First-principles data

* SiO$_{2}$ (P6$_{4}$22), (0001) in-plane biaxial strain of +4.5%, no out-of-plane cell relaxation: PBE0@PBE calculated band gap 7.6 eV; vs expt.: unstrained SiO2 (phase not stated): band gap 9.0 eV (indirect)
* Mg2Cu3Zn (R-3m): MACE-MPA-0 (machine-learned potential) lowest optical phonon at the zone centre (negative if imaginary) 85.55 cm⁻¹
* MnBr$_{2}$ (C2/m), ε$_{biax}$ = +0.8% in the (001) plane: MS2 net moment 0.0 μB/atom
* SrCuZnGe$_{2}$ (I$\bar{4}$m2): PBEsol volume 19 Å³/atom
* TaC (P63/mmc): PBE (remark: without LO-TO splitting) top optical phonon 694 cm-1
* Ti2N2ClBr (Pmm2), -1.5% biaxial strain in the (001) plane: PBE+D3(BJ) energy relative to the unstrained cell 6.155 meV/atom, mean in-plane stress, positive in tension -3.771 GPa
* CrSb$_{2}$F$_{12}$ (P$\bar{1}$): r2SCAN+rVV10 energy of formation -2.6 eV/atom
* SiC (P$\bar{6}$m2): AM05 density of states within about 0.2 eV of the Fermi level 0.280 states/eV per atom, mean Fermi velocity 10.94 10⁵ m/s, energy relative to the Pm structure 411.1 meV/atom
* WMo$_{2}$CrN$_{4}$ (P3m1), (0001) in-plane biaxial strain of -1.5%, no out-of-plane cell relaxation: MACE-MPA-0 (machine-learned potential) energy relative to the unstrained cell 13.27 meV/atom, mean in-plane stress, positive in tension -15.33 GPa
* Bi$_{2}$CoAlO$_{6}$ (R3): r2SCAN calculated smallest direct gap 1.625 eV
* HfTiO4 (F-43m): PBE volume 27 Å³/atom
* ordered Hf$_{0.5}$Zr$_{0.5}$MoO$_{4}$ (P2/m): PBE (remark: doubtful) hole mass (harmonic mean over directions) 1.333 m_e, largest spin moment on one atom 1.248 μB
* TaNbCN (P$\bar{6}$), uniaxially strained by +2% along [0001], zero transverse strain: PET-OMat-S (machine-learned potential) energy relative to the unstrained cell 8.339 meV/atom, uniaxial stress, positive in tension 11.05 GPa
* ordered Sn$_{0.5}$Si$_{0.5}$O$_{2}$ (P2), ε$_{biax}$ = -2% in the (001) plane: SevenNet-0 (machine-learned potential) volume 16 Å³/atom
* Sc$_{2}$AlN$_{3}$ (Immm): HSE06 calculated band gap 1.6 eV
* AgCuNiBi (F$\bar{4}$3m): LDA density of states within about 0.2 eV of the Fermi level 0.342 states/eV per atom, mean Fermi velocity 6.335 10⁵ m/s
* NiAl (C2/m), +1% biaxial strain in the (010) plane: r2SCAN density of states within about 0.2 eV of the Fermi level 0.495 states/eV per atom, energy relative to the unstrained cell 2.043 meV/atom, mean in-plane stress, positive in tension 2.750 GPa
* CdCl2-type NiCl$_{2}$, (0001) in-plane biaxial strain of -3%, no out-of-plane cell relaxation: LDA calculated band gap 0.5 eV; vs expt.: unstrained NiCl2 (R-3m): band gap 4.7 eV
* ordered AlP$_{0.375}$As$_{0.625}$ (P2), lattice parameters set to Ga$_{8}$P$_{3}$As$_{5}$ values: r2SCAN mean distance to the nearest neighbour 2.398 Å, mean distance from the Al site to its 4 nearest neighbours 2.418 Å
* SnSi3C2Ge2 (Pmm2), -1.5% uniaxial strain along [010]: TPSS density of states within about 0.2 eV of the Fermi level 0.231 states/eV per atom
* NbMoN$_{2}$ (P$\bar{6}$m2), under an applied pressure of 10 GPa: MACE-MPA-0 (machine-learned potential) lowest optical phonon at the zone centre (negative if imaginary) 184.2 cm⁻¹
* Ca$_{6}$Bi$_{3}$Br$_{2}$Cl (P31m): PET-OMAD-S (machine-learned potential) shear modulus (Hill average) 6.77 GPa, Young's modulus (Hill average) 18.71 GPa, elastic constant C11 40.83 GPa, elastic constant C12 17.55 GPa, elastic constant C13 18.91 GPa, elastic constant C33 44.84 GPa
* ordered MoS$_{1.5}$Se$_{0.5}$ (P3m1): GFN1-xTB (tight binding) (remark: doubtful: it relaxed to a cell whose proportions differ from the given one's by over 8%) volume 18 Å³/atom
* BiSbSeTe2, sheet, -1.5% uniaxial strain along a shortest lattice vector: HSE06@PBE ionization energy 5.2 eV